DFT results

crystal & space group & case & theory & theoretical electronic band gap [eV] \\
\hline
In$_5$Ga$_2$AsSb$_6$ & R3m & - & HSE & 0.00 \\
Si$_3$C & P3m1 & at a pressure of 9 GPa & HSE & 0.00 \\
Ga3BP4 & R3m & at 20 GPa & r²SCAN & 0.73 \\
Cu$_2$SnS$_2$Se & Imm2 & - & GGA-PBEsol & 0.00 \\
TiGeO$_4$ & F$\bar{4}$3m & - & RS-DDH & 8.21 \\
PtCo$_4$Pd & P2/m & using the MnCo$_4$Pd cell parameters & HSE & 0.00 \\
AsOF & Pna2$_1$ & [001] axis strained uniaxially by +2% & HSE06+D3(BJ) & 5.42 \\
CaFe$_2$Al$_3$ & P4/mmm & using the CaRu$_2$Al$_3$ cell parameters & HSE & 0.00 \\
SrCaF$_4$ & R$\bar{3}$m & - & TASK & 10.36 \\
In3Ga2P3As2 & Imm2 & -1% biaxial strain in the (001) plane & HISS & 1.68 \\
InAl$_4$NAs$_4$ & R3m & - & HISS & 0.00 \\
ZnCd$_4$Se$_5$ & R3m & - & r²SCAN & 1.07 \\